First-principles data

La2ScGe2 (lanthanum scandium germanide), film, in (100) orientation,, ~8 Å thick, indexed on the ordered crystal's axes, outermost La replaced by Y; DFT (r2SCAN); density of states within about 0.2 eV of the Fermi level: 1.162 states/eV per atom
Ge1 In1 N2 Zr4 (#187); hybrid DFT (HSE06); density of states within about 0.2 eV of the Fermi level: 0.337 states/eV per atom